Calculated properties

At the HSE06 level, Cl on the Te site (ClTe) (site 1 of 3) in Y$_3$GeTe$_2$ (C2/m) (1 out of 12) shows a substitution energy E$_{sub}$ of 0.45 eV.
At the HSE06 level, N on the C site (NC) (next to 5 Al) in Al$_4$Zr$_2$C$_5$ (R$\bar{3}$m) (1 out of 15) shows a substitution energy E$_{sub}$ of -3.45 eV.
At the HSE06 level, Ga on the Si site (GaSi) (site 2 of 5) in GeSi$_5$ (P$\bar{6}$m2) (1 out of 40) (remark: doubtful: it includes the strain energy of another functional's geometry) shows a substitution energy E$_{sub}$ of 0.54 eV.
At the HSE06 level, Al on the Ni site (AlNi) in MgNiSi (P4/nmm) (1 out of 8) (remark: doubtful) shows a substitution energy E$_{sub}$ of 0.73 eV.
According to SevenNet-l3i5 (machine-learned potential), Au on the Mg site (AuMg) in MgLaCuZn (F$\bar{4}$3m) (1 out of 8) has a substitution energy E$_{sub}$ of -0.45 eV.
At the HSE06 level, Co on the Mg site (Co$_\text{Mg}$) in MgVO$_3$ (Cmcm) (1 out of 6) shows a substitution energy E$_{sub}$ of 2.75 eV.
According to r²SCAN+D4, Ga on the Cd site (GaCd) (site 1 of 4) in Cd$_6$S$_5$Se (R3) (1 out of 12) (remark: doubtful) has a substitution energy E$_{sub}$ of 1.20 eV.
At the r²SCAN+SOC level, Pb substituting for Bi (next to 4 Se and 2 Te) in Bi3TeSe3 (P21/m) (1 in 12) (remark: doubtful: it includes the strain energy of another functional's geometry) shows a substitution energy E$_{sub}$ of -0.60 eV.
At the r²SCAN+rVV10 level, Li on the Pd site (LiPd) in Ti$_2$Pd$_2$Ni$_2$InAl (P$\bar{4}$m2) (1 out of 8) shows a substitution energy E$_{sub}$ of 1.06 eV.
According to r2SCAN, Mg on the Ti site (MgTi) (6-fold site) in TiO (P$\bar{6}$2m) (1 out of 18) has a substitution energy E$_{sub}$ of 0.92 eV.
At the PBEsol+D3(BJ) level, Sr on the La site (SrLa) in BaLaCuSe$_3$ (Pnma) (1 out of 8) (remark: doubtful: it includes the strain energy of another functional's geometry) shows a substitution energy E$_{sub}$ of 1.41 eV.
At the PBEsol level, Nb on the Ta site (NbTa) in D022 TaAl$_3$ (1 out of 9) shows a substitution energy E$_{sub}$ of -0.45 eV.